Computed values

Compound  Space group  Case  Functional  Surface formation energy [J m⁻²]
Cu2CdSiS2Te2  Fmm2  (110) surface, 14.4 Å film  HSE06 hybrid DFT  0.35